DFT results

| Compound | Space group | System | Functional | Remark | Result |
|---|---|---|---|---|---|
| CHNH* dissociation into CH* and NH* on Ru(10-15) | - | - | rev-vdW-DF2 | - | length of the breaking C-N bond in the transition state 1.99 angstrom; magnitude of the imaginary frequency at the transition state in the rigid-slab approximation 544 cm-1; total net Bader charge of the adsorbed species in the TS geometry -0.94 e; zero-point energy correction to the forward activation energy -0.07 eV |
| solution equilibrium [In(H2O)6]^3+ + C3H6NO3^- <=> [In(C3H6NO3)(H2O)4]^2+ + 2 H2O with water as the solvent | - | ligand, in any protonation state: L-serinate | PBE0-D3(BJ)/SMD//B3LYP-D4 with no outer waters | the same calculation in ωB97M-V/SMD missed its lab check; the method's mean absolute error on like measurements is 8.8 log units | log K for binding at 25 °C 20.2 |
| bond cleavage in gaseous RhClBr⁻ yielding RhCl⁻ and a neutral Br atom | - | - | ωB97M-V//ωB97X-D3(BJ) | not checked against measurements; spin-contaminated | 0 K dissociation energy 4.41 eV |
| Er-doped m-HfO2 (P21/c), 6.25 cat% Er, with 1.56% compensating O vacancies | - | coherent with the (111) plane of the polar phase at 0% biaxial strain, in its own most stable orientation, one SQS supercell (Hf30Er2O63) | r2SCAN+rVV10 | not checked against measurements; the monoclinic phase is strongly distorted | shortest pseudocubic lattice parameter 5.073 angstrom; median of the three pseudocubic lattice parameters 5.174 angstrom; longest pseudocubic lattice parameter 5.377 angstrom |
| BaTiO3 perovskite | - | biaxially strained (001) film, ε = 0%, space group R3m, pseudo-cubic frame with a ≤ b | r2SCAN+rVV10 | not checked against measurements | average polar shift of Ti in the a direction 0.106 angstrom; polar displacement parallel to b averaged over titanium sites 0.106 angstrom; average polar shift of Ti in the c direction 0.108 angstrom |
| Ga2O3 in the amorphous phase | - | O atom (bonded to 3 Ga at 1.87 to 1.94 Å), pristine structure from quench run 2 | LAK on r2SCAN geometries | such values missed their lab check; a learned potential made the glass | ¹⁷O NMR quadrupolar coupling parameter C_Q 5.60 MHz |
| diamond cubic Si | Fd-3m | N at a substitutional site, charge state +1, free-carrier scattering neglected | r2SCAN + T-matrix and Boltzmann transport | this method missed its lab check on dopants that give free carriers | defect concentration for a 10% reduction in lattice thermal conductivity at 300 K 2.3e+19 cm^-3; defect concentration for a 50% reduction in lattice thermal conductivity at 300 K 5.9e+20 cm^-3 |
| fluorinated α-Al2O3(0001), with 15.3 bridging F per nm², after replacing 2.2 O per nm² by 2 F each | - | reaction O(surface) + F2(g) → 2 F(surface) + 1/2 O2(g), 1.37 nm² surface cell | r2SCAN+rVV10 | not checked against measurements; a rebuilt layer, which a real surface needn't reach | ΔE_r averaged over coverage from 0 to this value -3.76 eV |
| wurtzite-structure AlN containing 8.33 at.% magnesium and 8.33 at.% titanium relative to total cations | - | (0001) film, 0% biaxial strain, one Al40Mg4Ti4N48 SQS, lowest-barrier unconstrained switching path found, 48 f.u. | r²SCAN | not checked against measurements | energy barrier to polarisation reversal, ΔE_b 76.4 meV per formula unit |
| gas-phase ligand-exchange reaction ScBr3 + AlI3 → ScBr2I + AlBrI2 | - | - | ωB97X-D3(BJ) | - | first reactant's reacting Sc–Br bond length 2.41 angstrom; first-reactant Mayer bond order for the Sc–Br bond that undergoes reaction 1.12; Hirshfeld atomic charge on scandium in reactant 1 0.59 e; Al–I bond length (reacting bond, second reactant) 2.43 angstrom; BO_Mayer(Al–I) of the reacting bond in reactant 2 1.29; Hirshfeld partial charge on the Al atom of the second reactant 0.35 e |
| a-SiO2 with a surface OH coverage of 4.1 per nm² | - | reaction O-[C4H12NSi]* + Ru(acac)3 → O-Ru(acac)2* + [C4H12NSi]acac (Ru(acac)3 = tris(acetylacetonato)ruthenium) at a full inhibitor layer of bis(dimethylamino)dimethylsilane (bound by SiMe2(NMe2)2 + H* → SiC4H12N* + C2H7N; 2.1 per nm²), 1.45 nm² supercell | r2SCAN+rVV10 | not checked against measurements; one patch of a glass that a learned potential made; the slab has a lower form | E(adsorbed products) − E(separated reactants) 2.06 eV; ΔE_rxn (separated reactants → separated products) 2.23 eV |
| the gas-phase dissociative electron attachment e⁻ + TaCl4(StBu) → TaCl4 + StBu⁻ | - | - | PBE0-D3(BJ)//ωB97X-D3(BJ) | not checked against measurements | thermodynamic threshold energy at 0 K 0.82 eV |